DFT results

Calculations on detachment of CH$_{3}$C(O)CHC(CH$_{2}$)O from the Ni adatom of Ni(CH$_{3}$C(O)CHC(CH$_{2}$)O)* on Ni(111), with CH$_{3}$C(O)CHC(CH$_{2}$)O remaining on the surface with rev-vdW-DF2 (remark: this method missed its lab check) yield an activation barrier from the adsorbed reactant of 0.85 eV.

With r2SCAN+rVV10//rev-vdW-DF2, we obtain for bond cleavage in Mo(NH$_{2}$)I$_{3}$* yielding Mo(NH)I$_{3}$* and H* on the Mo/N-terminated (001) facet of β-phase Mo$_{2}$N (remark: the same calculation in rev-vdW-DF2 missed its lab check; the program warned about an electronic state; close to its periodic image, so may depend on the cell's size; may include the slab's own magnetism) an activation barrier from the adsorbed reactant of 1.47 eV.

Calculations on the reaction Ru(tmm)(CO)3* → Ru(CO)3* + tmm* on Al-terminated RuAl(100) (tmm: trimethylenemethane) with RPBE//rev-vdW-DF2 (remark: DFT didn't follow the whole path) yield an activation barrier from the adsorbed reactant of 0.30 eV and an energy of the transition state relative to the gas-phase reactant of 0.05 eV.

Calculations on the reaction Si(CH3)(OC(CH3)(CHC(CH3)(O)))* → acac* + SiCH3* on Ir(111) (acac: acetylacetonate) with rev-vdW-DF2 (remark: this method missed its lab check) yield an activation barrier from the adsorbed reactant of 0.59 eV.

Calculations on the reaction CH3CH2C* → CH3CHC* + H* on Mo(110) with RPBE//rev-vdW-DF2 yield an activation barrier from the adsorbed reactant of 0.57 eV.

Calculations on SiH* → H* + Si* on F-precovered Ru(0001) (11.8 F/nm²) (1.02 nm² cell) with r2SCAN+rVV10//rev-vdW-DF2 (remark: the same calculation in rev-vdW-DF2 missed its lab check on clean surfaces' barriers; an adsorbed state may be short-lived; only an estimate, as no saddle converged) yield an activation barrier from the adsorbed reactant of 0.78 eV.

With optB88-vdW//rev-vdW-DF2, we obtain for cleavage of bromine from surface-bound SiBr$_{2}$I$_{2}$, with SiBrI$_{2}$ and Br both staying adsorbed, on tetragonal MoSi$_{2}$(112) terminated by silicon (remark: the same calculation in rev-vdW-DF2 missed its lab check; an adsorbate has partly split; the barrier may be far too high, as the path may not begin at the reactant's lowest pose; the saddle is mainly another motion than the bond's breaking) an activation barrier from the adsorbed reactant of 1.35 eV.

With rev-vdW-DF2, we obtain for the reaction Ni(Cp)* → Ni* + (Cp)* on Al/Ni-terminated NiAl(110) (remark: this method missed its lab check) an activation barrier from the adsorbed reactant of 1.74 eV.

With rev-vdW-DF2, we obtain for the dissociation of adsorbed CH$_{3}$NCH(O)O into adsorbed CH$_{3}$NCHO and O on Cu(111) (remark: this method missed its lab check) an activation barrier from the adsorbed reactant of 0.16 eV.

With RPBE//rev-vdW-DF2, we obtain for the splitting of Al(CH$_{3}$)ClI* into AlClI* and CH$_{3}$* on the Al$_{3}$Ta(110) surface with aluminum as the outermost layer (remark: the saddle has no imaginary mode on a rigid slab) an activation barrier from the adsorbed reactant of 0.77 eV and an energy of the transition state relative to the gas-phase reactant of -0.41 eV.

With RPBE//rev-vdW-DF2, we obtain for the reaction Al(CH3CH(CH2)CH3)Br* → Al(CH3CH(CH2)CH3)* + Br* on Al-terminated γ-TiAl(110) an activation barrier from the adsorbed reactant of 0.08 eV.

With RPBE//rev-vdW-DF2, we obtain for cleavage of iodine from surface-bound Al(CH$_{3}$)$_{2}$ClI, with Al(CH$_{3}$)$_{2}$Cl and I both staying adsorbed, on θ-CuAl$_{2}$(001) terminated by aluminum (remark: the saddle has no imaginary mode on a rigid slab) an activation barrier from the adsorbed reactant of 0.31 eV.

With optB88-vdW//rev-vdW-DF2, we obtain for loss of one H atom from adsorbed SiH$_{2}$ to the surface, forming SiH* and H*, on Si-terminated TaSi$_{2}$(10-12) (remark: the same calculation in rev-vdW-DF2 missed its lab check) an activation barrier from the adsorbed reactant of 0.04 eV.

With rev-vdW-DF2, we obtain for the surface reaction SiH$_{2}$CH$_{2}$CHCH$_{2}$(a) → CH$_{2}$CHCH$_{2}$(a) + SiH$_{2}$(a) over Si-terminated PtSi(011) (axes b < a < c) (remark: this method missed its lab check) an activation barrier from the adsorbed reactant of 0.79 eV.

With RPBE//rev-vdW-DF2, we obtain for the splitting of CHOH* into CH* and OH* on the Al$_{3}$Ti(110) surface with aluminum as the outermost layer an activation barrier from the adsorbed reactant of 0.01 eV.

Calculations on the reaction SiH2Cl2* → SiHCl2* + H* on Si-terminated C54-TiSi2(111) precovered with 3.7 N(CH3)2 per nm² (1.36 nm² cell) with r2SCAN+rVV10//rev-vdW-DF2 (remark: the same calculation in rev-vdW-DF2 missed its lab check on clean surfaces' barriers; an adsorbed state may be short-lived; it may split as it lands; the layer rearranges into a higher form than its reference, and a lower one may exist) yield an activation barrier from the adsorbed reactant of 0.44 eV.